Calculated properties

## adsorbate-free Cu(111), surface Cu atom (bonded to 9 Cu, and to Mo of the adsorbate; 0.1 Å below the adsorbate-free surface's top heavy atom; Cu-Cu 2.42 to 2.58 Å, Cu-adsorbate Mo 2.39 Å) beside the adsorbed product of the step MoO2Cl2 → MoOCl2* + O*, areal coverage of 1.14 per square nanometer
r²SCAN ΔSCF on r²SCAN+rVV10 geometries results
remark: its lab check passed, but had no case like this; not fully relaxed in its magnetic state; the product may have lower forms
E_B(Cu 2p3/2) (E_F = 0, calibrated to one experimental line): 932.98 eV
ΔE_B(Cu 2p3/2) relative to the substrate line: 0.18 eV
Cu 2p3/2 core-level shift excluding final-state screening, relative to the same line of the substrate: 0.52 eV
final-state contribution to the Cu 2p3/2 core-level shift relative to the substrate peak: -0.34 eV